First-principles data

When RbTmZrSe4 (P-1) is calculated with r²SCAN+rVV10, the shear modulus G is 17 GPa and the E-modulus is 43 GPa.